According to r2SCAN, Al-site Au (Au<sub>Al</sub>) in Al<sub>7</sub>GaN<sub>8</sub> in #8 (ordered compound, not a random alloy, Wyckoff site 2a, 4 × N at d<sub>avg</sub> = 1.90 Å) has a Bader charge of the Au atom (defect charge +2) of 0.80 e, a Bader charge of the Au atom (defect charge +1) of 0.67 e, a Bader charge of the Au atom (defect charge 0) of 0.52 e, a Bader charge of the Au atom (defect charge -1) of 0.32 e and a Bader charge of the Au atom (defect charge -2) of 0.02 e.